Calculated properties

Within GGA-PBEsol, one Bi adatom at the A step of Hf(0001), the step with a square microfacet is found to have a relative energy of the lower-edge step site (terrace = 0) of -0.643 eV. Within GGA-PBEsol, a single Mo adatom at a B step (with a triangular microfacet) of Ag(111) (remark: the adatom is metastable, as it's lower once it enters or rearranges the surface) is found to have a relative energy of the lower-edge step site (terrace = 0) of -0.828 eV.